Computed values

crystal  space group  theory  PDOS(EF) of niobium 4d orbitals per eV per atom of Nb  PDOS(EF) of ruthenium 4d orbitals per eV per atom of Ru  PDOS(EF) of gold 5d orbitals per eV per atom of Au
Nb3Ru2Au  P4/mmm  r2SCAN  0.94  0.51  0.18